ScTaB4 in Immm, No. 71 by r2SCAN -> ħω_p (intraband, unscreened) 4.49 eV, minimum unscreened plasma energy over polarizations 4.42 eV, lowest plasmon energy 22.20 eV, −Re(ε)/Im(ε) at a wavelength of 633 nm 0.03, solar-weighted absorptance of an optically thick sample 43 %, luminous transmittance T_lum for a 10 nm thin film 24 %
TaFe4Co in F-43m, No. 216 by r2SCAN -> ħω_p (intraband, unscreened) 3.15 eV, lowest plasmon energy 9.56 eV, solar-weighted absorptance of an optically thick sample 39 %, luminous transmittance T_lum for a 10 nm thin film 17 %, mean imaginary part of the interband dielectric function from 800 to 2500 nm 47
Mo3CoB3 in Cmcm, No. 63 by r2SCAN -> ħω_p (intraband, unscreened) 3.20 eV, minimum unscreened plasma energy over polarizations 2.77 eV, −Re(ε)/Im(ε) at a wavelength of 633 nm 0.09, solar-weighted absorptance of an optically thick sample 38 %, luminous transmittance T_lum for a 10 nm thin film 18 %, width of the hyperbolic region 0.00 eV
HoAu4 in I4/m, No. 87 by r2SCAN -> ħω_p (intraband, unscreened) 5.05 eV, lowest plasmon energy 11.58 eV, −Re(ε)/Im(ε) at a wavelength of 633 nm 0.30, solar-weighted absorptance of an optically thick sample 40 %, luminous transmittance T_lum for a 10 nm thin film 23 %, width of the hyperbolic region 0.00 eV
PdAuZn6 in C2/m by r2SCAN -> ħω_p (intraband, unscreened) 7.40 eV, minimum unscreened plasma energy over polarizations 6.65 eV, lowest plasmon energy 11.82 eV, −Re(ε)/Im(ε) at a wavelength of 633 nm 0.76, solar-weighted absorptance of an optically thick sample 26 %, luminous transmittance T_lum for a 10 nm thin film 22 %
La8Si5As in I-4, No. 82 by r2SCAN -> ħω_p (intraband, unscreened) 1.37 eV, lowest plasmon energy 13.08 eV, solar-weighted absorptance of an optically thick sample 53 %, luminous transmittance T_lum for a 10 nm thin film 31 %, width of the hyperbolic region 0.00 eV, mean imaginary part of the interband dielectric function from 800 to 2500 nm 22
HfPt2Zn in Pmmn, No. 59 by r2SCAN -> ħω_p (intraband, unscreened) 4.90 eV, minimum unscreened plasma energy over polarizations 3.86 eV, lowest plasmon energy 14.37 eV, solar-weighted absorptance of an optically thick sample 44 %, luminous transmittance T_lum for a 10 nm thin film 22 %, width of the hyperbolic region 0.00 eV
SrPd4Ga8 in I4/mmm, No. 139 by r2SCAN -> ħω_p (intraband, unscreened) 4.58 eV, minimum unscreened plasma energy over polarizations 3.69 eV, lowest plasmon energy 14.14 eV, −Re(ε)/Im(ε) at a wavelength of 633 nm 0.17, solar-weighted absorptance of an optically thick sample 36 %, luminous transmittance T_lum for a 10 nm thin film 18 %
Sn4SbTe2S in P2/m, No. 10 by r2SCAN+rVV10 -> ħω_p (intraband, unscreened) 4.50 eV, minimum unscreened plasma energy over polarizations 4.32 eV, lowest plasmon energy 15.15 eV, −Re(ε)/Im(ε) at a wavelength of 633 nm 0.28, solar-weighted absorptance of an optically thick sample 33 %, luminous transmittance T_lum for a 10 nm thin film 11 %
KSn2P2 in R-3m, No. 166 by r2SCAN+rVV10 -> ħω_p (intraband, unscreened) 2.24 eV, minimum unscreened plasma energy over polarizations 1.16 eV, lowest plasmon energy 0.63 eV, threshold photon energy ħω_ib for interband absorption 0.92 eV, spectral width of the transmission window above the plasmon 0.29 eV, solar-weighted absorptance of an optically thick sample 64 %
La2Zn4Al3Sn in P-4m2, No. 115 by r2SCAN -> ħω_p (intraband, unscreened) 3.75 eV, minimum unscreened plasma energy over polarizations 2.49 eV, lowest plasmon energy 13.06 eV, −Re(ε)/Im(ε) at a wavelength of 633 nm 0.09, solar-weighted absorptance of an optically thick sample 39 %, luminous transmittance T_lum for a 10 nm thin film 17 %
EuAl2 in Fd-3m, No. 227 by r2SCAN -> ħω_p (intraband, unscreened) 3.45 eV, minimum unscreened plasma energy over polarizations 3.35 eV, lowest plasmon energy 13.26 eV, −Re(ε)/Im(ε) at a wavelength of 633 nm 0.10, solar-weighted absorptance of an optically thick sample 39 %, luminous transmittance T_lum for a 10 nm thin film 22 %
La2Au4GaAl3 in P-4m2, No. 115 by r2SCAN -> ħω_p (intraband, unscreened) 4.81 eV, minimum unscreened plasma energy over polarizations 3.37 eV, lowest plasmon energy 11.96 eV, −Re(ε)/Im(ε) at a wavelength of 633 nm 0.29, solar-weighted absorptance of an optically thick sample 38 %, luminous transmittance T_lum for a 10 nm thin film 29 %
HfPt9In2 in P4/mmm, No. 123 by r2SCAN -> ħω_p (intraband, unscreened) 3.63 eV, minimum unscreened plasma energy over polarizations 3.45 eV, lowest plasmon energy 23.17 eV, solar-weighted absorptance of an optically thick sample 41 %, luminous transmittance T_lum for a 10 nm thin film 11 %, width of the hyperbolic region 0.00 eV
TiW3 in Immm, No. 71 by r2SCAN -> ħω_p (intraband, unscreened) 5.76 eV, minimum unscreened plasma energy over polarizations 4.89 eV, lowest plasmon energy 15.50 eV, −Re(ε)/Im(ε) at a wavelength of 633 nm 0.08, solar-weighted absorptance of an optically thick sample 37 %, luminous transmittance T_lum for a 10 nm thin film 18 %
Ba3Pd2Ga2 in Immm, No. 71 by r2SCAN -> ħω_p (intraband, unscreened) 2.73 eV, minimum unscreened plasma energy over polarizations 1.94 eV, lowest plasmon energy 7.07 eV, −Re(ε)/Im(ε) at a wavelength of 633 nm 0.18, solar-weighted absorptance of an optically thick sample 46 %, luminous transmittance T_lum for a 10 nm thin film 33 %